## monoclinic KAlP4O12 (space group C2/m), for T = 300 K
r2SCAN meta-GGA results
upper cut-off frequency enclosing 50% of the integrated spectral thermal conductivity κ(ω): 80 cm-1

## tetragonal intermetallic CrFe2Co (space group P4/mmm)
r2SCAN with spin–orbit coupling results
magnetic anisotropy constant K: 1.04 MJ/m³
anisotropy energy E_ani: 0.076 meV per magnetic atom
magnetocrystalline anisotropy field μ₀H_A: 3.7 T
magnetic hardness parameter κ: 1.61
upper limit of the energy product: 100 kJ/m³